When NpY2Li3Se6 in C2/m is calculated with r²SCAN, the electron effective mass along b is 0.38 mₑ, the electron effective mass along the a axis is 0.38 mₑ and the electron effective mass perpendicular to the ab plane is 0.58 mₑ.
We ran r²SCAN on Ga4PdIr3Ca2 in P-4m2 and found that its ε2^inter(3 eV) is 10 and its ε2^inter(5 eV) is 5.2.
We ran r²SCAN on calcium selenite in P21/c and found that its ratio of bulk to shear moduli (K/G) is 1.71, its longitudinal speed of sound is 5.32 km/s, its shear-wave speed cs is 3.05 km/s, its average sound velocity is 3.39 km/s, its Debye temp. is 417 K and its minimum phonon thermal conductivity is 1.1 W/m-K.
We ran r2SCAN+rVV10 on VFeK2S4 in Fddd and found that its magnetic moment is 0.00 Bohr magnetons per atom.
When FeScAs2O8 in I-4m2 is calculated with r2SCAN+U, the mean combined spin moment of each Fe atom and the polarization it induces is 5 μ_B.
We ran r2SCAN shifted to the HSE06 gap on tetragonal strontium stannate in I4/mcm and found that its RI at 589 nm (polarization ⊥ c) is 1.95 and its refractive index along the c axis at 589 nm is 1.96.
We ran r²SCAN on AlCrTa in Amm2 and found that its Ta 5d contribution to N(EF) in states per eV per Ta atom is 0.59, its Cr 3d contribution to N(EF) in states per eV per Cr atom is 0.78 and its Al 3p contribution to N(EF) in states per eV per Al atom is 0.14.
When C5H5BrCuN3O2 in P21/c is calculated with r2SCAN+rVV10, the elastic modulus c11 is 24.2 GPa, the elastic modulus c12 is 9.5 GPa, the elastic modulus c13 is 12.5 GPa, the elastic modulus c22 is 27.2 GPa, the elastic modulus c23 is 13.9 GPa and the elastic modulus c33 is 40.4 GPa.
We ran r²SCAN on AlPd12V3 in P4/mmm and found that its mean Bader charge on vanadium atoms is 1.28 e, its mean Bader charge on palladium atoms is -0.46 e and its mean Bader charge on aluminum atoms is 1.68 e.
When CsLiThO3 in Cmcm is calculated with r²SCAN, the magnitude of the Li quadrupole coupling constant is 0.176 MHz, the maximum lithium nuclear quadrupole resonance (NQR) frequency is 0.094 MHz, the Vzz at the Th nucleus is 63.2 ×10²¹ V/m², the electric field gradient asymmetry η at the thorium nucleus is 0.44, the magnitude of the Th quadrupole coupling constant is 4755 MHz and the maximum thorium nuclear quadrupole resonance (NQR) frequency is 1377 MHz.
We ran r²SCAN on ScNi5Si2 in Immm and found that its ε2^inter(3 eV) is 11 and its ε2^inter(5 eV) is 7.6.
We ran r2SCAN+rVV10 on ordered Sr3Sb0.5AsP0.5 in P21/c and found that its electron m* at 13° relative to the c axis is 0.19 mₑ, its electron effective mass along b is 0.23 mₑ and its CB effective mass me* at 13° from the a* direction is 0.27 mₑ.
We ran r²SCAN on NaCdScF6 in P42nm and found that its CBM effective mass is 0.69 mₑ.
We ran HSE on Fe3Co2P6TeO24 in P1 and found that its magnitude of the largest Fe magnetic moment within atomic spheres is 4.06 μ_B, its magnitude of the largest Co magnetic moment within atomic spheres is 2.69 μ_B, its magnitude of the largest O magnetic moment within atomic spheres is 0.14 μ_B and its magnitude of the largest Te magnetic moment within atomic spheres is 0.13 μ_B.
We ran r2SCAN+rVV10 shifted to the HSE06 gap on MgTlTeI in P3m1 and found that its RI at 589 nm (polarization ⊥ c) is 2.60 and its refractive index along the c axis at 589 nm is 2.72.
When Cu3RbF6 in C2 is calculated with r²SCAN, the saturation magnetization is 0.16 T and the spin polarization P at the Fermi energy is -100 %.
We ran r²SCAN on Sn2CuBa in Cmmm and found that its DOS(EF) is 0.44 per eV per atom.
We ran r²SCAN on Pd7CuSb2 in I4/mmm and found that its D(EF) with spin-orbit interaction is 0.36 per eV per atom.
We ran r²SCAN on InCuNiNb in F-43m and found that its In 5s orbital occupancy per atom is 1.1, its EF-referenced center of mass of the occupied In 5s partial DOS is -7.43 eV, its In 5p orbital occupancy per atom is 2.7 and its EF-referenced center of mass of the occupied In 5p partial DOS is -3.83 eV.
When Al3PtY4 in Pmm2 is calculated with r²SCAN, the total spin magnetization with SOC is 0.50 μB per formula unit.
When BiLaSr2O6 in R-3 is calculated with r2SCAN shifted to the HSE06 gap, the long-wavelength refractive index is 1.98, the electronic contribution to the dielectric constant is 3.92, the refractive index at a wavelength of 589 nm is 2.03, the birefringence Δn at long wavelengths is 0.031, the birefringence at 589 nm is 0.033 and the νd is 24.
We ran r2SCAN+U on MnCaBa2O6 in C2/c and found that its theoretical band gap is 0.00 eV.
We ran r2SCAN+rVV10 on PtICl3 in C2/m and found that its mean Bader atomic volume of platinum is 16.1 Å^3, its mean Bader atomic volume of iodine is 31.0 Å^3 and its mean Bader atomic volume of chlorine is 25.9 Å^3.
We ran r²SCAN on Pt8Rh2Mg in C2/m and found that its DOS(EF) is 1.24 per eV per atom.